Simulation summary

DFT (r2SCAN) gives Sc2AsTe (R3m) a mean Bader effective charge QB of Sc of 1.60 e, a mean Bader effective charge QB of As of -1.88 e and a mean Bader effective charge QB of Te of -1.31 e.
r2SCAN+rVV10 gives La4CTe2S (P2/m) a bulk modulus B of 73 GPa.